At the DFT (PBE) level, an IrAl3(11-20) slab in P63/mmc (film thickness 6.4 Å) shows a work function of 4.53 eV.